First-principles data

(103) orthorhombic S$_{2}$Sc$_{3}$Si surface in Immm, top layer S2Sc3Si, then S2Sc3Si
functional: r²SCAN
Δz of surface Sc (positive away from the slab center): -0.14 Å
Δz of surface S (positive away from the slab center): 0.03 Å
Δz of surface Si (positive away from the slab center): 0.21 Å

perovskite calcium ferrate(IV) in Pnma, (100) face, top layer 2 O, then Ca
functional: r²SCAN
Δz of surface O (positive away from the slab center): -0.16 Å

(001) orthorhombic Co$_{3}$W surface in Pmmn, top layer 2 Co, then Co
functional: r²SCAN
Δz of surface Co (positive away from the slab center): -0.02 Å

(0001) hexagonal GaSnSr surface in P6$_{3}$/mmc, top layer half a plane of Sr, then Sn
functional: r²SCAN
Δz of surface Sr (positive away from the slab center): -0.37 Å